Calculated properties

Compound; Case; Functional; Remark; Result
CH₃CH₂I(a) → C₂H₅(a) + I(a) on the Ru(0001) surface with a preadsorbed oxygen density of 9.8 atoms/nm²; surface cell area 1.02 nm²; harmonic transition-state theory on optB88-vdW//rev-vdW-DF2; "the same calculation in rev-vdW-DF2 missed its lab check on clean surfaces' barriers; a structure isn't fully relaxed; any barrier to entering the layer is left out"; log10(reaction probability per collision from the gas) at 300 °C, site blocking by the layer ignored 0.0
dissociation of adsorbed CH₃OH into adsorbed CH₂OH and H on the Ir(111) surface precovered with 1.9 MeCp ligands per nm²; surface cell area 1.61 nm²; harmonic transition-state theory on optB88-vdW//rev-vdW-DF2; "the same calculation in rev-vdW-DF2 missed its lab check on clean surfaces' barriers; any barrier to entering the layer is left out"; log10(reaction probability per collision from the gas) at 300 °C, site blocking by the layer ignored -5.2
RhF₆* → RhF₅* + F* (MnP-type RhSi(011), b < a < c, Si-terminated, precovered with 12.6 Si nm⁻²); surface cell area 1.58 nm²; harmonic transition-state theory on optB88-vdW//rev-vdW-DF2; "the same calculation in rev-vdW-DF2 missed its lab check on clean surfaces' barriers; the surface itself rearranges; the layer rearranges into a higher form than its reference, and a lower one may exist; the search may have missed a lower arrangement of the layer; no saddle was found on the path; may be too fast, as any rise to the separated fragments isn't counted; further bonds break past the saddle"; base-10 logarithm of the reactive sticking coefficient at 300 °C 0.0
Al(CH₃)₃(a) → Al(CH₃)₂(a) + CH₃(a) on iodine-precovered molybdenum (110) at 5.3 I nm⁻²; surface cell area 1.12 nm²; harmonic transition-state theory on RPBE//rev-vdW-DF2; "getting through the layer probably has a higher barrier; DFT didn't follow the whole path; may be too fast, as any rise to the separated fragments isn't counted"; log10(reaction probability per collision from the gas) at 300 °C, site blocking by the layer ignored -20.3
SiH₂Cl₂* → SiH₂Cl* + Cl* on the Si-terminated TaSi₂(101̄2) surface with 7.9 CH₃/nm² preadsorbed; surface cell area 1.53 nm²; harmonic transition-state theory on r2SCAN+rVV10//rev-vdW-DF2; "the same calculation in rev-vdW-DF2 missed its lab check on clean surfaces' barriers; the layer has a lower arrangement that the search missed; the surface itself rearranges; the layer rearranges into a higher form than its reference, and a lower one may exist; the barrier may be far too high, as the top wasn't joined to the reactant; no saddle, as the path falls straight to the products; further bonds break past the saddle"; log10(reaction probability per collision from the gas) at 300 °C, site blocking by the layer ignored -21.2
elementary step AlI₃* → AlI₂* + I* on IrAl(110) (Al/Ir termination, F precoverage 9.8 nm⁻²); surface cell area 1.02 nm²; harmonic transition-state theory on rev-vdW-DF2; "this method missed its lab check on clean surfaces' barriers; the layer has a lower arrangement that the search missed; the barrier may be too high, as the path starts above the reactants' lowest state; the saddle has no imaginary mode on a rigid slab; the surface itself rearranges; the layer rearranges into a higher form than its reference, and a lower one may exist; the search may have missed a lower arrangement of the layer; may include a further rebuilding of the surface; may be too fast, as any rise to the separated fragments isn't counted"; log10(reaction probability per collision from the gas) at 300 °C, site blocking by the layer ignored 0.0
reaction Rh(EtCp)(cod)* → Rh(cyclo[C(CHCH3)CHCHCHCH])(cod)* + H* on Rh(211) precovered with 1.1 (EtCp) per nm²; 1.78 nm² cell, cod: 1,5-cyclooctadiene; harmonic transition-state theory on r2SCAN+rVV10//rev-vdW-DF2; "the same calculation in rev-vdW-DF2 missed its lab check on clean surfaces' barriers; the slab's lower magnetic state isn't used; may be too fast, as any rise to the separated fragments isn't counted"; log10(reaction probability per collision from the gas) at 300 °C, site blocking by the layer ignored 0.0
Si₂H₆* → SiH₃SiH₂* + H* on CoSi(100) (Co/Si-terminated) with 3.2 nm⁻² of preadsorbed N,N'-dimethylacetamidinate; 1.56 nm² cell, Me-amd: N,N'-dimethylacetamidinate; harmonic transition-state theory on RPBE//rev-vdW-DF2; the layer has a lower arrangement that the search missed; log10(reaction probability per collision from the gas) at 300 °C, site blocking by the layer ignored -15.2
RuCl₄* → RuCl₃* + Cl* on CsCl-type RuSi(110), Ru/Si termination, 16.5 Ru per nm² precoverage; surface cell area 0.97 nm²; harmonic transition-state theory on RPBE//rev-vdW-DF2; "the program warned about an electronic state; may be too fast, as any rise to the separated fragments isn't counted"; base-10 logarithm of the reactive sticking coefficient at 300 °C 0.0
reaction AlH(CH3)2* → Al(CH3)2* + H* on Al-terminated γ-TiAl(110) precovered with 7.3 Br per nm²; surface cell area 1.37 nm²; harmonic transition-state theory on rev-vdW-DF2; "this method missed its lab check on clean surfaces' barriers; the layer has a lower arrangement that the search missed; the barrier may be too high, as the path starts above the reactants' lowest state; the saddle has no imaginary mode on a rigid slab; the surface itself rearranges; may include a further rebuilding of the surface; any barrier to entering the layer is left out"; log10(reaction probability per collision from the gas) at 300 °C, site blocking by the layer ignored -0.5
reaction IrCl(CO)3* → IrCl(CO)2* + CO* on Si-terminated IrSi(011) (axes b < a < c) precovered with 7.6 Cl per nm²; surface cell area 1.57 nm²; harmonic transition-state theory on rev-vdW-DF2; "this method missed its lab check on clean surfaces' barriers; the layer rearranges into a higher form than its reference, and a lower one may exist; may be too fast, as any rise to the separated fragments isn't counted"; log10(reaction probability per collision from the gas) at 300 °C, site blocking by the layer ignored -4.3
decomposition of SiH₃CH₃* to CH₃* + SiH₃* on t-WSi₂(112) with Si termination and a precoverage of 14.5 Si/nm²; surface cell area 1.24 nm²; harmonic transition-state theory on optB88-vdW//rev-vdW-DF2; "the same calculation in rev-vdW-DF2 missed its lab check on clean surfaces' barriers; the surface itself rearranges; the layer rearranges into a lower form than its reference; the search may have missed a lower arrangement of the layer"; base-10 logarithm of the reactive sticking coefficient at 300 °C -14.1
surface reaction SiH₄_ad → SiH₃_ad + H_ad on Si-terminated NbSi₂(101̄2) in the presence of 5.2 coadsorbed I per nm²; surface cell area 1.53 nm²; harmonic transition-state theory on rev-vdW-DF2; "this method missed its lab check on clean surfaces' barriers; the surface itself rearranges; the layer rearranges into a higher form than its reference, and a lower one may exist"; log10(reaction probability per collision from the gas) at 300 °C, site blocking by the layer ignored -1.4
reaction ScCp2Cl* → ScCp2* + Cl* on Al/Sc-terminated Al3Sc(111) precovered with 3.4 CH3CH(CH2)CH3 per nm²; surface cell area 2.03 nm²; harmonic transition-state theory on RPBE//rev-vdW-DF2; "the barrier may be too high, as the path starts above the reactants' lowest state; may be too fast, as any rise to the separated fragments isn't counted"; log10(reaction probability per collision from the gas) at 300 °C, site blocking by the layer ignored -37.2
reaction NiCp(NO)* → Ni(cyclo[CCHCHCHCH])(NO)* + H* on Ni-terminated δ-Ni2Si(100) (axes b < a < c) precovered with 3.8 Cl per nm²; surface cell area 1.05 nm²; harmonic transition-state theory on RPBE//rev-vdW-DF2; "the layer rearranges into a higher form than its reference, and a lower one may exist; no saddle was found on the path; may be too fast, as any rise to the separated fragments isn't counted"; log10(reaction probability per collision from the gas) at 300 °C, site blocking by the layer ignored -13.0
the reaction O2* → 2 O* on Si-terminated Mo3Si(110) precovered with 17.0 O per nm²; 1.35 nm² cell; harmonic transition-state theory on rev-vdW-DF2; "this method missed its lab check on clean surfaces' barriers; the layer has a lower arrangement that the search missed; the surface itself rearranges; counts from the reactant's rearranged layer; the search may have missed a lower arrangement of the layer; may include a further rebuilding of the surface; any barrier to entering the layer is left out"; log10(reaction probability per collision from the gas) at 300 °C, site blocking by the layer ignored 0.0
Si₃H₈* → SiH₃SiHSiH₃* + H* on Si-terminated C54-TiSi₂(111) with preadsorbed CH₃ at 10.3 nm⁻²; surface cell area 1.36 nm²; harmonic transition-state theory on optB88-vdW//rev-vdW-DF2; "the same calculation in rev-vdW-DF2 missed its lab check on clean surfaces' barriers; the layer has a lower arrangement that the search missed; the surface itself rearranges; the layer rearranges into a lower form than its reference; may include a further rebuilding of the surface; the barrier may be too low, as DFT didn't follow the whole path"; log10(reaction probability per collision from the gas) at 300 °C, site blocking by the layer ignored -14.6
Cl transfer to the surface (AlCl₃* → AlCl₂* + Cl*) on the Al-terminated Al₃Ti(110) slab with a preadsorbed Ti layer of 17.9 atoms nm⁻²; cell cross-section 1.4 nm^2; harmonic transition-state theory on r2SCAN+rVV10//rev-vdW-DF2; "the same calculation in rev-vdW-DF2 missed its lab check on clean surfaces' barriers; the surface itself rearranges; the program warned about an electronic state; may be too fast, as any rise to the separated fragments isn't counted"; base-10 logarithm of the reactive sticking coefficient at 300 °C 0.0
reaction Ni(EtCp)2* → Ni(EtCp)* + (EtCp)* on Ni/Si-terminated NiSi(111) precovered with 3.9 CH3 per nm²; surface cell area 1.54 nm²; harmonic transition-state theory on rev-vdW-DF2; "this method missed its lab check on clean surfaces' barriers; a lower path may have been missed; any barrier to entering the layer is left out; DFT didn't follow the whole path; may be too fast, as any rise to the separated fragments isn't counted"; log10(reaction probability per collision from the gas) at 300 °C, site blocking by the layer ignored -5.0
the reaction SiHCl3* → SiHCl2* + Cl* on Si-terminated PtSi(011) (axes b < a < c) precovered with 6.3 Cl per nm²; 1.58 nm² cell; harmonic transition-state theory on RPBE//rev-vdW-DF2; "the barrier may be too high, as the path starts above the reactants' lowest state; the surface itself rearranges"; log10(reaction probability per collision from the gas) at 300 °C, site blocking by the layer ignored -36.2
reaction AlH3(N(CH3)3)* → AlH2(N(CH3)3)* + H* on Al/Ni-terminated NiAl(110) precovered with 3.0 (EtCp) per nm²; surface cell area 1.64 nm²; harmonic transition-state theory on r2SCAN+rVV10//rev-vdW-DF2; "the same calculation in rev-vdW-DF2 missed its lab check on clean surfaces' barriers; any barrier to entering the layer is left out; may be too fast, as any rise to the separated fragments isn't counted"; log10(reaction probability per collision from the gas) at 300 °C, site blocking by the layer ignored 0.0
H loss from SiH₃CH₃* to give SiH₂CH₃* and H* on the Si-terminated (112) facet of tetragonal-phase MoSi₂ already carrying 12.1 O adatoms per nm²; surface cell area 1.24 nm²; harmonic transition-state theory on r2SCAN+rVV10//rev-vdW-DF2; "the same calculation in rev-vdW-DF2 missed its lab check on clean surfaces' barriers; the layer has a lower arrangement that the search missed; the surface itself rearranges; may include a further rebuilding of the surface"; log10(reaction probability per collision from the gas) at 300 °C, site blocking by the layer ignored -10.9
the reaction Co(tmeda)Cl2* → Co(CH3N(CH3)CH2CHN(CH3)CH3)Cl2* + H* on Si-terminated CoSi2(111) precovered with 5.4 CH3 per nm²; 1.49 nm² cell, tmeda: tetramethylethylenediamine; harmonic transition-state theory on RPBE//rev-vdW-DF2; "the surface itself rearranges; any barrier to entering the layer is left out; only an estimate, as no saddle converged; may be too fast, as any rise to the separated fragments isn't counted"; log10(reaction probability per collision from the gas) at 300 °C, site blocking by the layer ignored -21.0
the reaction Ru(acac)2(CO)2* → Ru(acac)(CO)2* + acac* on Al-terminated RuAl(100) precovered with 2.5 CH3 per nm²; 1.61 nm² cell, acac: acetylacetonate; harmonic transition-state theory on optB88-vdW//rev-vdW-DF2; "the same calculation in rev-vdW-DF2 missed its lab check on clean surfaces' barriers; any barrier to entering the layer is left out; may be too fast, as any rise to the separated fragments isn't counted"; log10(reaction probability per collision from the gas) at 300 °C, site blocking by the layer ignored 0.0